| compound | symmetry | case | experiment | theory | remark | result |
|---|---|---|---|---|---|---|
| (100)-oriented BaCuBSe3 surface | #12 | 15.4 Å film | - | r2SCAN | - | EA 3.03 eV |
| (101)-oriented AuAlS2 surface | #84 | 12.5 Å film | - | PBEsol | - | EA 3.91 eV |
| ordered Sn0.25Si0.25Ge0.5 | #156 | neutral germanium-on-silicon antisite (next to 1 Ge and 3 Si), 32-atom cell | - | PBEsol | doubtful | electronic DOS in a window of about ±0.4 eV centered on the Fermi energy 0.190 states/eV per atom |
| Cs2SiH2F4 | #12 | - | - | r2SCAN | - | average electron effective mass 0.75 m₀ |
| hexagonal HgO | - | beryllium-on-mercury substitution, 8.33% Be | undoped HgO (Pnma): band gap = 2.15 eV (300 K) | evGW0@r2SCAN | - | theoretical largest energy gap near the Fermi level 2.389 eV; theoretical energy gap between occupied and unoccupied states 2.389 eV |
| W5Ag3 | #71 | - | - | SevenNet-l3i5 (machine-learned potential) | doubtful: it relaxed to a cell whose proportions differ from the given one's by over 8% | volume per atom 16.8 Å^3/atom |
| CuCrO4 | #15 | - | - | PBEsol | - | lattice parameter a 7.587 Å; unit-cell parameter b 6.538 Å; unit-cell edge length c 7.728 Å |
| ordered Mg7In0.5Ga0.5 | #123 | lead-on-gallium substitution, 1 in 4 | - | BEEF-vdW | doubtful: it includes the strain energy of another functional's geometry | ΔE_sub 0.19 eV |
| RbLiBr2 | Immm | (100) surface, 6.4 Å film | - | PBEsol | - | EA 1.98 eV |
| Ti2In3 | P4/m | - | - | mBEEF | - | electronic DOS in a window of about ±0.4 eV centered on the Fermi energy 0.611 states/eV per atom |
| (11-20)-oriented Cs2NaFeH6 surface | #164 | 12.3 Å film | - | HSEsol | doubtful: this k-mesh is coarse for a metal | EA 1.37 eV |
| Ti3Ir | Immm | - | - | HSE06 | - | electronic DOS in a window of about ±0.2 eV centered on the Fermi energy 0.772 states/eV per atom; average electron speed at the Fermi level 3.519 10⁵ m/s |
| ordered Cs0.5K0.5IO3 | #6 | - | - | PBEsol | - | low-frequency dielectric constant 10.4 |
| HHgOF | #19 | nitrogen-on-oxygen substitution, 1 in 8 | - | LDA | - | theoretical largest energy gap near the Fermi level 0.831 eV; theoretical energy gap between occupied and unoccupied states 0.052 eV |
| Sr6Te2SeI6 | #12 | - | - | r2SCAN+D3(BJ) | - | mh* (harmonic average over directions) 0.717 m₀; ΔH_mix relative to Sr2TeI2 (R-3m) and Sr2SeI2 (R-3m) 4.990 meV per atom |
| La2Rh3NiAs4 | P-4m2 | Ge substituting for As (site 3 of 3), 25% Ge | - | PBEsol+DMFT | - | largest screened d-shell local moment in the paramagnetic phase 0.100 μ_B; largest instantaneous d-electron local moment 1.189 μ_B |
| ZrSn3Se8 | P2/m | As substituting for Se (site 1 of 3), 1 in 16 | - | HSE06+D3(BJ) | doubtful: it includes the strain energy of another functional's geometry | ΔE_sub 2.44 eV |
| K2Hg2SO3Cl4 | #11 | neutral oxygen vacancy (2-fold site), 24-atom cell, from the pure elements | - | r2SCAN | - | energy of formation 2.56 eV |
| (110)-oriented Ti2Ni2AlBi surface | #122 | 4.1 Å film | - | PBEsol | - | electron work function 4.07 eV |
| Hf2Ir | I4/mmm | (100) surface, 8.1 Å film | - | r2SCAN | - | specific surface energy 2.56 J/m2 |
| TiMnCoGe | #216 | gallium-on-germanium substitution, 1 in 8 | - | r2SCAN | doubtful: two programs disagree under PBEsol | total magnetic moment per cell 0.396 μ_B |
| (11-20)-oriented YSc2N surface | #166 | 8.1 Å film | - | r2SCAN+D3(BJ)+SOC | - | electronic DOS in a window of about ±0.2 eV centered on the Fermi energy 1.007 states/eV per atom |
| (001)-oriented ScSe2 surface | #12 | 5.2 Å film | - | PBEsol | - | EA 4.25 eV |
| BaCdBiF | P4/nmm | (100) surface, 4.6 Å film | - | rev-vdW-DF2 | doubtful: it includes the strain energy of another functional's geometry | specific surface energy 0.53 J/m2 |
| M-YTaO4 | #15 | tin-on-tantalum substitution, 1 in 4 | - | r2SCAN+D3(BJ) | - | total magnetic moment per cell 1 μ_B; maximum spin magnetic moment on a single atom 0.272 μ_B |
| TiAl6 | #12 | - | - | TM | - | electronic DOS in a window of about ±0.2 eV centered on the Fermi energy 0.672 states/eV per atom |
| (010)-oriented CoPt3Ni3 surface | #44 | 5.4 Å film | - | EAM (force field) | - | specific surface energy 2.32 J/m2 |
| Ba2Mg4GaSn3 | #115 | neutral magnesium vacancy (site 2 of 3), 30-atom cell | - | r2SCAN | - | average nearest-neighbor outward relaxation at the defect site -0.029 Å; largest displacement magnitude among host-lattice atoms 0.098 Å |
| PdSe2 | Pa-3 | Re substituting for Pd, 1 in 8 | - | r2SCAN | - | electronic DOS in a window of about ±0.4 eV centered on the Fermi energy 0.536 states/eV per atom |
| Sb6SeTe8 | - | neutral antimony vacancy (next to 1 Se and 5 Te) in a sheet, 30-atom cell, from the pure elements | - | HSE06 | doubtful: it includes the strain energy of another functional's geometry | energy of formation 1.58 eV |
| (100)-oriented AgCuS surface | #62 | 15.9 Å film | - | LDA | - | ionization energy 3.85 eV |
| Sc2PBi | #194 | - | - | r2SCAN | - | lattice parameter a 3.927 Å; unit-cell edge length c 13.56 Å |